DFT results

[HSE06] ordered Sc3Hf0.5Zr0.5Cu2 in I4/mmm: calculated energy gap = 0.0 eV
[HSE06] ordered Hf0.5Zr0.5V5 in C2/m, -0.8% (001) biaxial strain: calculated energy gap = 0.0 eV
[PBEsol] Ta-Hf-W-Mo compound TaHfW4Mo2 in P-4m2: calculated energy gap = 0.0 eV
[HSE06] Ge2N2O in Cmc2_1: calculated energy gap = 4.4 eV
[HSE06] Rb2TlPO4 in Imm2, on the lattice of K2TlPO4: calculated energy gap = 5.1 eV
[LDA] sodium tantalum nitride NaTaN2 in I-42d: calculated energy gap = 2.6 eV
[WC] sodium rhodium sulfide NaRhS2 in P-3m1, uniaxial strain ∥ [11-20]: +2%, transverse dimensions constant: calculated energy gap = 0.8 eV
[HSE06] ordered In0.5GaAl0.5O3 in R-3: calculated energy gap = 4.4 eV
[GW (G0W0@HSE06)] YAgOS in R-3m, on the lattice of YAgOSe: calculated energy gap = 2.1 eV
[HSE06] actinium zinc vanadium nitride AcZn2VN4 in I-42m, -1% uniaxial strain parallel to [001]: calculated energy gap = 2.4 eV
[LDA] Y-Au-Ag compound YAu4Ag2 in I4/mmm: calculated energy gap = 0.0 eV
[HISS] titanium indium silicide Ti3InSi2 in P4/mmm, using the Ti3InAl2 cell parameters: calculated energy gap = 0.0 eV
[PBEsol] ordered In0.8Ga0.2P0.8As0.2 in I-4m2, external pressure of 0.5 GPa: calculated energy gap = 0.5 eV
[HSE06] TiMo5 in P-3m1: calculated energy gap = 0.0 eV
[HSE06] SrCo3Ga2 in P6/mmm, on the lattice of SrIr3Ga2: calculated energy gap = 0.0 eV
[HISS] spinel Ge3N4: calculated energy gap = 4.0 eV
[r2SCAN+rVV10] In-Hf-Zn compound InHfZn in I4mm: calculated energy gap = 0.0 eV
[HSE06] BeAg2PbTe4 in I-42m: calculated energy gap = 0.0 eV
[r2SCAN] Ba-La-Mg compound BaLaMg2 in P4/mmm: calculated energy gap = 0.0 eV
[HISS] Ti-Ni-Cu-Al compound TiNiCuAl in P-6m2: calculated energy gap = 0.0 eV
[HSE12+SOC] Lu-Ti-Ga compound LuTi2Ga4 in I4/mmm: calculated energy gap = 0.0 eV
[MS2] Zn-Ag compound ZnAg3 in Pm-3m: calculated energy gap = 0.0 eV
[HLE17] Nb-W-Mo compound Nb2W3Mo4 in P-3m1, +0.5% (0001) biaxial strain: calculated energy gap = 0.0 eV
[rSCAN] In4As3Sb in P3m1: calculated energy gap = 0.0 eV
[PBEsol+D3] ClI2Rb3 in P-3m1: calculated energy gap = 3.9 eV
[r2SCAN+D3(BJ)] Sr2Cu in Pnnm: calculated energy gap = 0.0 eV
[HSE06] CsCdAs in C2/m, on the lattice of CsZnAs: calculated energy gap = 0.9 eV
[r2SCAN+SOC] Hf-Nb-Sn compound HfNbSn in I4mm: calculated energy gap = 0.0 eV
[HISS] ordered GeS0.25Se0.25Te0.5 in R3m: calculated energy gap = 0.6 eV
[r2SCAN+D3(BJ)-ATM] ordered In0.75Ga0.25Se0.5S0.5 in R3m, +1% (0001) biaxial strain: calculated energy gap = 0.9 eV
[LDA] La4Cu3Ge in Pmm2, +0.8% biaxial strain in the (001) plane: calculated energy gap = 0.0 eV
[LAK] NbS3SeSn in P3m1: calculated energy gap = 0.0 eV